[DFT (PBEsol)] rhombohedral AlV3Nb2 (No. 166), (11-20) biaxial strain, ε∥ = +2.4%, ε⊥ = 0: density of states N(E) averaged over approximately EF ± 0.2 eV = 1.078 states/eV per atom, strain energy = 20.71 meV/atom, average in-plane stress (σxx + σyy)/2 (tensile > 0) = 8.737 GPa